When the (1 1 0) surface plane of tetragonal Ru2IrSi3 (No. 123) (4.2 Å slab) is calculated with HSEsol (remark: doubtful: it includes the strain energy of another functional's geometry), the surface energy is 1.77 J m-2.
We ran HISS on a two-dimensional crystal of orthorhombic HgSe (No. 62) (layer count 3) and found that its theoretical E_gap is 1.38 eV. In the lab, bulk HgSe (F-43m) shows a band gap of 0.0 eV (zero-gap material).
We ran HSE06 on the (1 0 0) surface plane of tetragonal RaPo3 (No. 127) (4.1 Å slab) and found that its ionization energy is 4.50 eV.
We ran PET-OMat-S (machine-learned potential) on the (0 0 1) surface plane of LuAlO3 perovskite (7.6 Å slab) and found that its surface energy is 1.61 J m-2.